Computed values

HSE06 run on Sr2Rh3PdGe4 (space group P-4m2, no. 115), neutral Ge-site vacancy (VGe) (site 1 of 3), 30-atom cell, chemical potentials of the pure elements (remark: doubtful: it includes the strain energy of another functional's geometry) finished: formation energy = 1.67 eV
HSE06@PBE run on tantala (Ta2O5) (space group Cmmm, no. 65) finished: calculated widest gap near the Fermi level = 3.987 eV, calculated gap between filled and empty levels = 3.987 eV; vs experimental value: Ta2O5 (phase not stated): band gap = 3.9 eV
WC run on Y2PdAuAl4 (space group Amm2, no. 38), (010)-oriented surface, 4.3 Å thick film finished: density of states within about 0.2 eV of the Fermi level = 0.724 states/eV per atom
HSE06+D3(BJ) run on selenium monosulfide (SeS) (space group P1, no. 1), As dopant on a Se site (AsSe) (site 1 of 3), 1-in-12 replacement (remark: doubtful: a missing or small moment may come from starting with too little spin, or none) finished: calculated widest gap near the Fermi level = 1.478 eV, calculated gap between filled and empty levels = 0.000 eV
PBEsol run on B20 osmium monosilicide finished: onset of strong absorption (10 per μm) = 0.938 eV, reflectance at 589 nm = 46.83 %, refractive index at 589 nm = 4.473, extinction coefficient at 193 nm = 2.475
HSEsol run on LaZrSi (space group P4/nmm, no. 129) finished: density of states within about 0.4 eV of the Fermi level = 0.884 states/eV per atom
optB88-vdW run on Ca6TaO8 (space group Fm-3m, no. 225) (remark: doubtful: it includes the strain energy of another functional's geometry) finished: formation energy = -3.28 eV per atom
r2SCAN run on Pt2In3 (space group P-3m1, no. 164), Ir dopant on a Pt site (IrPt), 1-in-12 replacement finished: lattice constant a = 4.556 Å, lattice constant c = 5.581 Å, mean distance from the doped site to its 11 nearest neighbours = 2.887 Å, change in volume per atom = -0.290 %
MACE-MPA-0 (machine-learned potential) run on TaCo4Al5 (space group P4/mmm, no. 123), (101)-oriented surface, 5.6 Å thick film finished: surface energy = 2.52 J/m²
HSE06 run on Sr2Ag3Zn4Sn (space group P-4m2, no. 115) finished: density of states within about 0.4 eV of the Fermi level = 0.389 states/eV per atom
r2SCAN run on perovskite YGaO3 (space group Pnma), Sr substituting for Y, 1 in 8 finished: lattice constant a = 5.542 Å, lattice constant b = 7.573 Å, lattice constant c = 5.286 Å, mean distance from the doped site to its 8 nearest neighbours = 2.562 Å, change in volume per atom = 1.058 %
r2SCAN+D3(BJ) run on 6R-tantalum disulfide, Sb dopant on a S site (SbS) (site 1 of 4), 1-in-16 replacement (remark: doubtful: the cells may differ in a second way, such as a distortion that only some of them made, so their differences needn't come from the stated change) finished: substitution energy = 2.34 eV
MS-PBEl run on scheelite-type strontium molybdate (space group I4_1/a, no. 88) finished: calculated widest gap near the Fermi level = 4.030 eV, calculated gap between filled and empty levels = 4.030 eV
r2SCAN run on VNbO4 (space group C2/m, no. 12), (001)-oriented surface, 18.7 Å thick film finished: magnetic moment = 0.33 μB per atom
r2SCAN run on In2Ga2Al3P7 (space group R3m), neutral P vacancy (site 5 of 7), 42-atom cell finished: mean outward shift of the defect site's first shell of neighbours = -0.293 Å, largest shift of a host atom = 0.509 Å
SevenNet-l3i5 (machine-learned potential) run on NaLiBa2Nb4O12 (space group I4/mmm, no. 139) (remark: doubtful: the cell and its end members may not have kept one structure) finished: energy of mixing from NaBaNb2O6 and LiBaNb2O6 in the P4/mmm structure = -0.549 meV/atom
rev-vdW-DF2 run on TiAg2 (space group P6/mmm, no. 191) finished: density of states within about 0.2 eV of the Fermi level = 0.876 states/eV per atom, mean Fermi velocity = 3.710 10⁵ m/s
r2SCAN+rVV10 run on SrY2F8 (space group P4/mmm, no. 123), S dopant on a F site (SF), 1-in-24 replacement finished: net spin moment of the cell = 1 μB, largest spin moment on one atom = 0.780 μB
PBEsol run on La6ZnBi2 (space group P-62m), (10-10) surface, 15.0 Å film finished: density of states within about 0.2 eV of the Fermi level = 1.547 states/eV per atom
HISS run on MgZn4S4Te (space group R3m, no. 160), (11-20)-oriented surface, 7.9 Å thick film finished: calculated band gap = 3.31 eV
PET-OMAD-S (machine-learned potential) run on Ca2ZrSnS6 (space group P2_1/c, no. 14) finished: bulk modulus = 66 GPa
optPBE-vdW run on PtCu5 (space group P4/mmm, no. 123) finished: volume = 12.9 Å³ per atom
LDA run on Tl5HgNb2S8 (space group I-4m2, no. 119), well-separated dopants (remark: doubtful: it includes the strain energy of another functional's geometry) finished: interaction energy of the pair (negative for attraction) = -0.749 eV
HISS run on MgGaNO (space group Pca2_1, no. 29), (100)-oriented surface, 14.0 Å thick film finished: calculated smallest direct gap = 3.681 eV
HSE06 run on Ti5Al2CN2 (space group R-3m, no. 166), Zr dopant on a Ti site (ZrTi) (next to 6 N), 1-in-20 replacement (remark: doubtful: it includes the strain energy of another functional's geometry) finished: substitution energy = 0.44 eV
HSEsol run on YCo2Ge2 (space group P4/nmm, no. 129), (100)-oriented surface, 4.0 Å thick film (remark: doubtful) finished: density of states within about 0.2 eV of the Fermi level = 0.578 states/eV per atom
LDA (VWN) run on V4Mn3Mo (space group Im-3m, no. 229) finished: magnetic moment = 0.04 μB per atom
SevenNet-0 (machine-learned potential) run on ZrTiSe3Te (space group Pm, no. 6), As dopant on a Te site (AsTe) (next to 2 Ti and 1 Zr), 1-in-4 replacement (remark: doubtful: it includes the strain energy of another functional's geometry) finished: substitution energy = 0.64 eV
r2SCAN run on Sc6RuCo (space group I4/mmm, no. 139), (100)-oriented surface, 4.4 Å thick film finished: magnetic moment = 0.13 μB per atom
vdW-DF3-opt1 run on La2Pd4ZnAl3 (space group C222, no. 21), Ba dopant on a La site (BaLa), 1-in-8 replacement (remark: doubtful: it includes the strain energy of another functional's geometry) finished: substitution energy = 0.89 eV
HSE03 run on Sc5GeTe4 (space group I4/m, no. 87), (100)-oriented surface, 13.7 Å thick film finished: density of states within about 0.2 eV of the Fermi level = 0.574 states/eV per atom
r2SCAN run on delta-chromium, substitutional Lu atom (LuCr) (14-fold site), Lu doping level: 12.5% finished: lattice constant a = 4.680 Å, mean distance from the doped site to its 14 nearest neighbours = 2.742 Å